r2SCAN+D3(BJ) run on NbVI6 (space group P-31m, No. 162), neutral vanadium interstitial, 24 atoms per supercell finished: largest shift of a host atom = 0.126 Å
optB88-vdW run on Zr5Ge4 (space group P63/mcm, No. 193), point defect Mo_Zr (8-fold site), 1/20 substitution finished: density of states within about 0.4 eV of the Fermi level = 0.444 states/eV per atom
HSE06 run on AlGeP (space group P3m1, No. 156), point defect In_Ge (next to 1 Al and 3 Ge), 1/8 substitution (remark: doubtful: it includes the strain energy of another functional's geometry) finished: substitution energy = 1.36 eV
PBEsol run on TaMoCo5Pt (space group P1, No. 1) finished: net moment = 0.22 μB per atom